Calculated properties

harmonic transition-state theory on RPBE//rev-vdW-DF2 predicts that HCl* + * → Cl* + H* on Mo(321), with * a surface site (remark: no saddle, as the path falls straight to the products) has a log10 of the forward rate coefficient in s⁻¹ at 200 °C of 12.7, a log10 of the forward rate coefficient in s⁻¹ at 300 °C of 12.7, a log10 of the forward rate coefficient in s⁻¹ at 400 °C of 12.7, a log10 of the reverse rate constant in s⁻¹ at 300 °C, per site at unit coverages of -11.0 and a log10 γ at 300 °C, γ = reaction probability per gas-surface collision of -2.4.

harmonic transition-state theory on RPBE//rev-vdW-DF2 gives the reaction Ni(tmeda)Cl2* → Ni(CH3N(CH2)CH2CH2N(CH3)CH3)Cl2* + H* on Al/Ni-terminated NiAl(110) (tmeda: tetramethylethylenediamine) (remark: may be bound too weakly, as this method favours another spin; the barrier may be too low, as DFT didn't follow the whole path) a log10 of the forward rate coefficient in s⁻¹ at 200 °C of -3.7, a log10 of the forward rate coefficient in s⁻¹ at 300 °C of -0.9, a log10 of the forward rate coefficient in s⁻¹ at 400 °C of 1.1, a log10 of the reverse rate constant in s⁻¹ at 300 °C, per site at unit coverages of 2.6 and a log10 γ at 300 °C, γ = reaction probability per gas-surface collision of -17.3.

harmonic transition-state theory on rev-vdW-DF2 predicts that splitting of Ru(C2H5)(CO)2* into co-products Ru(C2H5)(CO)* and CO* on the (10-11) face of ruthenium (remark: this method missed its lab check on barriers) has a log10 of the forward rate coefficient in s⁻¹ at 200 °C of 11.9, a log10 of the forward rate coefficient in s⁻¹ at 300 °C of 12.0, a log10 of the forward rate coefficient in s⁻¹ at 400 °C of 12.2 and a log10 of the reverse rate constant in s⁻¹ at 300 °C, per site at unit coverages of 9.7.

harmonic transition-state theory on RPBE//rev-vdW-DF2 predicts that the reaction SiFN(CH3)2* → N(CH3)2* + SiF* on Si-terminated C54-TiSi2(111) has a log10 of the forward rate coefficient in s⁻¹ at 200 °C of 7.2, a log10 of the forward rate coefficient in s⁻¹ at 300 °C of 8.2 and a log10 of the forward rate coefficient in s⁻¹ at 400 °C of 8.9.

harmonic transition-state theory on r2SCAN+rVV10//rev-vdW-DF2 predicts that the reaction Ir(MeCp)(chd)* + O* → Ir(cyclo[CH2CHCHCHCHCH])(MeCp)* + OH* on Ir(111) precovered with 7.4 O per nm² (1.61 nm² cell, chd: 1,3-cyclohexadiene) (remark: the same calculation in rev-vdW-DF2 missed its lab check on clean surfaces' barriers; an adsorbed state may be short-lived; the barrier may be too high, as the path starts above the reactants' lowest state; may be too fast, as any rise to the separated fragments isn't counted) has a log10 k_fwd (s⁻¹ per site, unit coverages) at 200 °C of 2.1, a log10 k_fwd (s⁻¹ per site, unit coverages) at 300 °C of 4.1 and a log10 k_fwd (s⁻¹ per site, unit coverages) at 400 °C of 5.6.

harmonic transition-state theory on RPBE//rev-vdW-DF2 predicts that the reaction Cu(acac)* + O* → Cu* + CH3C(O)2CHC(CH3)O* on Cu(111) (acac: acetylacetonate) (remark: the saddle is only one stage's, and another may be higher; DFT didn't follow the whole path) has a log10 k_fwd (s⁻¹ per site, unit coverages) at 200 °C of -8.9, a log10 k_fwd (s⁻¹ per site, unit coverages) at 300 °C of -5.5, a log10 k_fwd (s⁻¹ per site, unit coverages) at 400 °C of -3.0 and a log10 of the reverse rate constant in s⁻¹ at 300 °C, per site at unit coverages of 9.9.

harmonic transition-state theory on optB88-vdW//rev-vdW-DF2 gives the reaction CHCC* → CCC* + H* on Si-terminated TaSi2(10-12) (remark: the same calculation in rev-vdW-DF2 missed its lab check on barriers; the surface itself rearranges) a log10 of the forward rate coefficient in s⁻¹ at 200 °C of 0.9, a log10 of the forward rate coefficient in s⁻¹ at 300 °C of 3.0, a log10 of the forward rate coefficient in s⁻¹ at 400 °C of 4.5 and a log10 of the reverse rate constant in s⁻¹ at 300 °C, per site at unit coverages of 5.0.

harmonic transition-state theory on optB88-vdW//rev-vdW-DF2 predicts that MoCl5(ads) → MoCl4(ads) + Cl(ads) on hexagonal MoSi2(10-11) (Si termination) (remark: the same calculation in rev-vdW-DF2 missed its lab check on barriers; the surface itself rearranges; it probably has a faster way to split) has a log10 of the forward rate coefficient in s⁻¹ at 200 °C of 10.5, a log10 of the forward rate coefficient in s⁻¹ at 300 °C of 11.0, a log10 of the forward rate coefficient in s⁻¹ at 400 °C of 11.3, a log10 of the reverse rate constant in s⁻¹ at 300 °C, per site at unit coverages of 5.1 and a log10 γ at 300 °C, γ = reaction probability per gas-surface collision of 0.0.